Simulation summary

La2Cu2I in P-6m2
functional: PET-OMat-S (machine-learned potential)
volume: 28 Å³/atom

KZn2BO3Cl2 in R32, -0.8% biaxial strain in the (0001) plane
functional: DFT (PBEsol)
volume: 20 Å³/atom

CoTiGe in P6̄2m, +0.75% biaxial strain in the (0001) plane
functional: MACE-MPA-0 (machine-learned potential)
volume: 14 Å³/atom

FeAuOTe in Cmme
functional: DFT (PBE)
volume: 19 Å³/atom